Computed values

Q: What does HSE06 give for rhombohedral SrNiAuAg [R3m]?
A: The minimum optical phonon frequency ω_min at the Γ point (imaginary modes negative) is 64.30 cm⁻¹.

Q: What does r²SCAN give for monoclinic Ge7Sn [Cm]?
A: The minimum optical phonon frequency ω_min at the Γ point (imaginary modes negative) is 54.52 cm⁻¹.

Q: What does SevenNet-l3i5 (machine-learned potential) give for B4PAs2Sb [R3m] (+1% biaxial strain in the (11-20) plane)?
A: The minimum optical phonon frequency ω_min at the Γ point (imaginary modes negative) is 79.33 cm⁻¹.

Q: What does PBEsol give for NaAl2S3I [Cm] (-1.5% biaxial strain in the (001) plane)?
A: The minimum optical phonon frequency ω_min at the Γ point (imaginary modes negative) is 36.82 cm⁻¹, the mean high-frequency relative permittivity is 4.120 and the directionally averaged long-wavelength refractive index is 2.030.

Q: What does PBEsol give for LaYCd2 [Fm-3m]?
A: The minimum optical phonon frequency ω_min at the Γ point (imaginary modes negative) is 75.97 cm⁻¹.

Task: estimate the PBEsol result for chalcopyrite beryllium silicon nitride.
Answer: minimum optical phonon frequency ω_min at the Γ point (imaginary modes negative) 429.1 cm⁻¹, lattice thermal conductivity (κxx + κyy + κzz)/3 at room temperature 188.1 W/m-K, lattice thermal conductivity perpendicular to the c axis at room temperature 177.9 W/m-K, c-axis phonon thermal conductivity κph at room temperature 208.4 W/m-K and κl,avg (300 K, no isotope scattering) 197.1 W/m-K

Task: estimate the r²SCAN result for InGa3As2Sb2 [R3m].
Answer: minimum optical phonon frequency ω_min at the Γ point (imaginary modes negative) 38.30 cm⁻¹

Task: estimate the PBEsol result for tetragonal Zr3TiV4Ge4 [I4mm].
Answer: minimum optical phonon frequency ω_min at the Γ point (imaginary modes negative) 121.5 cm⁻¹

Q: What does PBEsol give for monoclinic Mo2SiGe [P2/m]?
A: The minimum optical phonon frequency ω_min at the Γ point (imaginary modes negative) is -134.2 cm⁻¹.

Q: What does PBEsol give for tetragonal ScPtCuZn [I-4m2] (cell parameters taken from ScPtPdZn)?
A: The minimum optical phonon frequency ω_min at the Γ point (imaginary modes negative) is 101.2 cm⁻¹.

Q: What does PBE0+SOC give for tetragonal Cs2CaH2F2 [I4/mmm] (pressurized to 1 GPa)?
A: The minimum optical phonon frequency ω_min at the Γ point (imaginary modes negative) is 52.47 cm⁻¹.

Q: What does r²SCAN give for BeZn4S4Se [Imm2]?
A: The minimum optical phonon frequency ω_min at the Γ point (imaginary modes negative) is 63.60 cm⁻¹, the lattice thermal conductivity (κxx + κyy + κzz)/3 at room temperature is 14.17 W/m-K and the κl,avg (300 K, no isotope scattering) is 14.76 W/m-K.

Q: What does r2SCAN+D3(BJ) give for 1T-platinum disulfide?
A: The minimum optical phonon frequency ω_min at the Γ point (imaginary modes negative) is 306.9 cm⁻¹.

Task: estimate the HSE06 result for Nb2V3Ni [R-3m].
Answer: minimum optical phonon frequency ω_min at the Γ point (imaginary modes negative) 132.2 cm⁻¹

Task: estimate the r²SCAN result for NaRbBi2S4 [C2].
Answer: minimum optical phonon frequency ω_min at the Γ point (imaginary modes negative) 39.92 cm⁻¹, mean high-frequency relative permittivity 5.726 and directionally averaged long-wavelength refractive index 2.393

Q: What does r2SCAN+rVV10 give for GeZr2S3Se3 [P3m1] (-0.75% biaxial strain in the (10-10) plane)?
A: The minimum optical phonon frequency ω_min at the Γ point (imaginary modes negative) is 23.78 cm⁻¹.